Calculated properties

SiH4* → SiH3* + H* on the Si-terminated NiSi2(111) surface with 1.7 PF3/nm² preadsorbed, supercell area of 1.15 nm² by harmonic transition-state theory on rev-vdW-DF2 (remark: this method missed its lab check on clean surfaces' barriers) -> log10(k_f/s⁻¹) at 200 °C 4.4, log10(k_f/s⁻¹) at 300 °C 5.6, log10(k_f/s⁻¹) at 400 °C 6.5, log10 of the reactive sticking probability at 300 °C, assuming no blocking by the layer -6.0
initially clean Ge(100)-p(2×2) (asymmetric dimers) with 1.6 O/nm² added, recoil ejection of O from the surface, O atom 0.10 Å below the topmost atom, with 2 O-Ge bonds to the surface, recoil along the outward surface normal, 1.28 nm² cell, 0 K by r2SCAN molecular dynamics (remark: this method missed its lab check on differences between elements' cohesive energies) -> recoil energy at the ejection threshold 6.96 eV, recoil threshold energy normalised by the frozen-atom removal energy 1.13
IM3 for H₂O attack on the Si-O bond of Si(OH)2F-OSi(OH)3 (SiO2 cluster model) in aqueous solution, 4 further explicit waters, in pure water, associative path; at this point: adduct by ωB97M-V/SMD//B3LYP-D4 -> WBI(Si–O_leaving) 0.38, intrinsic atomic orbital partial charge on the central silicon atom 1.93 e, leaving-oxygen IAO charge -0.86 e
Hf(HCl)(NH)Cl adsorbed on Hf/N-terminated HfN(100) by rev-vdW-DF2 -> net QTAIM charge on the adsorbate -0.58 e, adsorption-induced work function shift Δφ for a surface area of 1.03 nm² per adsorbate 0.05 eV, highest unscaled harmonic adsorbate frequency ω_max 3436 1/cm
In_Al defect near the interface between amorphous Al2O3 and the amorphous InGaZn4O7 beneath it, 0.3 Å into the amorphous Al2O3 from interface 2, at a site bonded to 4 O, Fermi level at the VBM of amorphous InGaZn4O7, against tetragonal In and fcc Al by HISS (remark: one site in one model; a hybrid's energy for a metal is a doubtful reference; not checked against measurements) -> defect formation energy in charge state 0 4.75 eV
amorphous InGaZnO4 with 6.9 OH/nm², band of the bend of OH bonded to two Zn (mixed with the bend of OH bonded to Al and In; bend of OH bonded to Ga; the higher in wavenumber of 2 such; one mode per cell) at the reacting site before the step O-AlCl2* + H2O → O-AlCl(OH)* + HCl (earlier: AlCl3 monomer binds at O-H and loses Cl as HCl), 1.2 nm² surface cell by DFT-PBEsol (remark: not checked against measurements; one small patch, and a learned potential made the glass; rough, from few k-points) -> in-plane infrared intensity I_x + I_y per cell 360 km/mol
amorphous In-Zn-O with In:Zn = 2:1, In atom (bonded to 5 O; to 6 O without the defect; 2.49 Å from the defect) at an O vacancy (charge 0; the missing O was bonded to 4 In; nearest metals In at 2.0 Å, In at 2.0 Å, In at 2.5 Å, In at 2.6 Å and In at 3.3 Å) by DFT-r2SCAN (remark: such values missed their lab check, which had only other elements; a learned potential made the glass; it may ionize in a larger cell; includes a lasting rearrangement of the glass) -> C_Q (e²qQ/h) of ¹¹⁵In 280 MHz, asymmetry parameter of the nuclear quadrupole interaction 0.33
amorphous In-Ga-Zn-O (In:Ga:Zn = 2:3:1), In atom (bonded to 5 O; 3.81 Å from the defect) at interstitial H (charge +1; as a hydroxyl; nearest metals Ga at 2.3 Å, Zn at 2.5 Å, In at 2.6 Å, Ga at 3.0 Å and In at 3.2 Å) by DFT-r2SCAN (remark: not checked against measurements; a learned potential made the glass; without the cell's charged background, about 0.2 eV higher per unit of positive charge; with the core hole its sign may differ) -> In 1s BE shift (initial state only) vs. mean In BE of the defect-free film 0.18 eV, initial-state In 1s core-level shift (CLS) from the same atom's binding energy in the pristine structure -0.09 eV